Calculated properties

compound  symmetry  theory  result
Li2MoS4  I-42m  evGW0 from r2SCAN  evGW0 direct band gap 3.46 eV
ScLi3P2  P-3m1, no. 164  r²SCAN  mass density 2.42 g/cm^3; energy above the lowest-energy combination of other phases 29 meV atom⁻¹; atomization energy per atom 3.66 eV/atom
Sr2LuTa3O11  P21/m  HSE  calculated E_g 5.54 eV
B4O5F2  Pna21, no. 33  r²SCAN  mass density 2.87 g/cm^3; energy above the lowest-energy combination of other phases 36 meV atom⁻¹; atomization energy per atom 6.32 eV/atom
Ga6Pt7Sc4  R3m, no. 160  r²SCAN  atomic volume 17.2 Å3/atom
PaLuCeO6  Imm2, no. 44  r2SCAN+U  magnetic moment per atom 0.00 Bohr magnetons per atom
BaCoMnS4  I-4  r²SCAN  atomic volume 22.3 Å3/atom
MnCuF6  P-1, no. 2  GGA-PBE  mass density 3.87 g/cm^3; energy above the lowest-energy combination of other phases -38 meV atom⁻¹; atomization energy per atom 3.82 eV/atom